Simulation summary

r2SCAN+D3(BJ) run on CdI2-type VTe2, under biaxial strain of -4.5% in the (0001) plane (remark: doubtful) finished: lowest zone-center optical phonon frequency (negative if imaginary) = 74.25 cm-1